Computed values

[DFT-r2SCAN] ZrRhPtPd in Pmmm, no. 47: volume = 15.8 Å³/atom
[DFT-PBEsol] AlIn3P2AsSb in P1, no. 1, under uniaxial strain of +1% in the [010] direction: calculated smallest direct gap = 0.435 eV
[DFT (LDA)] Tl2CdZnF6 in P4/mmm, no. 123, at a pressure of 4 GPa: volume = 14.1 Å³/atom
[DFT-HSE06] copper(II) niobate in P-1, no. 2 (remark: not the ground state): formation energy = -2.29 eV/atom
[DFT-HSE06] Hg2Zn4S3Se3 in P3m1, -2% uniaxial strain along [0001]: lowest optical phonon at the zone centre (negative if imaginary) = 22.32 cm⁻¹
[EAM (force field)] Mg2Pb3 in R-3m, +3.6% shear strain between [0001] and [11-20] (remark: without LO-TO splitting): highest zone-center phonon = 189 cm-1
[DFT-PBEsol] Na2SnGeI6 in R3, no. 146: hole mass (harmonic mean over directions) = 0.212 m_e, shear modulus (Hill average) = 7.36 GPa, Young's modulus (Hill average) = 19.54 GPa, elastic constant C11 = 26.03 GPa, elastic constant C12 = 12.70 GPa
[r2SCAN+rVV10+SOC] Pd5GaP in P4/mmm, no. 123: formation energy = -0.59 eV/atom
[DFT-r2SCAN] Pb2GeSeTe2 in Imm2, no. 44: calculated smallest direct gap = 0.842 eV
[r2SCAN-L] magnesium germanium diarsenide in I-42d, no. 122: calculated band gap = 1.01 eV
[r2SCAN+D3(BJ)] HfSi5C6 in R3, no. 146, under biaxial strain of -3% in the (0001) plane: calculated band gap = 1.78 eV
[MACE-MPA-0 (machine-learned potential)] Mg2Hg2SeTe3 in P3m1, no. 156: lowest optical phonon at the zone centre (negative if imaginary) = 23.21 cm⁻¹